Calculated properties

Crystal	Space group	Case	Method	Average outward relaxation of the first-neighbor shell around the defect [Å]	Largest displacement of a host atom [Å]
Ge5Si3	Cm	neutral Ge-on-Si antisite (site 1 of 6), 32-atom cell	DFT-PBE	0.039	0.050
ordered In0.25Al0.75As	P-4m2	neutral Al on the As site (next to 2 Al and 2 In), supercell size: 32 atoms	DFT-PBE	0.067	0.131
ordered Ge0.5Si0.5O2	P-421m	neutral Ge-site vacancy, supercell size: 24 atoms	DFT-PBEsol	0.083	0.111
KH2N	P21/m	neutral H-site vacancy, supercell size: 32 atoms	DFT-r2SCAN	0.135	0.828
Li3PS2Se2	C2	neutral Se vacancy, 32-atom cell	DFT-PBEsol	0.069	1.055
ordered CdI1.5Cl0.5	R-3m	neutral Cd-site vacancy (next to 2 Cl and 4 I), supercell size: 24 atoms	r2SCAN+D3(BJ)	-0.074	0.559
ordered Mg0.75Zn0.25O	R-3m	neutral Mg-site vacancy (site 2 of 2), supercell size: 32 atoms	DFT-PBE	0.113	0.113
ordered Cd0.2Zn0.8S	Cm	neutral S-site vacancy (site 2 of 5), supercell size: 30 atoms	DFT-PBEsol	-0.238	0.589
ScBi2FeO6	R3	neutral Bi-site vacancy (site 2 of 2), supercell size: 30 atoms	DFT-PBE	0.204	0.288
Sn2Si3C4Ge	Cm	neutral C-on-Si antisite (next to 4 C), 30-atom cell	DFT-PBE	-0.248	0.252
ordered InTe0.25Se0.5S0.25	R3m	neutral Se on the Te site, supercell size: 32 atoms	PBE+D3(BJ)	-0.047	0.047